Computed values

DFT-HSE06 gives C22H3 [P-1, No. 2] a calculated least direct gap of 0.33 eV.

DFT-r2SCAN predicts that CuLuO2 [P63/mmc, No. 194] has a calculated least direct gap of 2.90 eV.

DFT-HSE06 gives Mg7Si2Bi2 [Fd-3m, No. 227] a calculated least direct gap of 0.30 eV.

DFT-HSE06 predicts that AlTaO4 [C2/m] has a calculated least direct gap of 6.11 eV and a calculated band gap with spin-orbit coupling of 5.78 eV.

DFT-HSE06 predicts that Al4B6O15 [R3, No. 146] has a calculated least direct gap of 7.94 eV.

DFT-r2SCAN gives HfTeSe [P3m1] a calculated least direct gap of 1.02 eV.

DFT-HSE06 gives La3Au3BiSb3 [R3c] a calculated least direct gap of 1.00 eV, a density of 9.85 g/cm³ and an energy above competing phases of 1 meV/atom.

DFT-HSE06 predicts that NaSiP3 [P-421m, No. 113] has a calculated least direct gap of 1.57 eV, a density of 2.29 g/cm³ and an energy above competing phases of 61 meV/atom.

DFT-HSE06 gives AuAg3Mg4Sb4 [I-4c2, No. 120] a calculated least direct gap of 0.37 eV.

DFT-HSE06 gives Cs3Rb6Tl3Re12Te29Se [R3] a calculated least direct gap of 1.62 eV.

DFT-HSE06 gives Th6Rb12Se19 [P1, No. 1] a calculated least direct gap of 2.95 eV and a calculated band gap with spin-orbit coupling of 2.88 eV.

DFT-HSE06 predicts that SnCs5As2P [P21/c, No. 14] has a calculated least direct gap of 1.36 eV and a calculated band gap with spin-orbit coupling of 1.15 eV.

DFT-HSE06 gives PtMnO4 [I41md, No. 109] a calculated least direct gap of 1.57 eV.

DFT-HSE06 predicts that (C2H6)(CH4)(HCl)2(PBrF2) [P1, No. 1] has a calculated least direct gap of 6.22 eV.

DFT-HSE06 gives Ga2CaN2 [R-3m, No. 166] a calculated least direct gap of 2.35 eV and a calculated band gap with spin-orbit coupling of 2.35 eV.

DFT-HSE06 gives AlLaN2 [P21/c, No. 14] a calculated least direct gap of 3.75 eV, a calculated band gap with spin-orbit coupling of 3.59 eV, a density of 5.50 g/cm³ and an energy above competing phases of 59 meV/atom.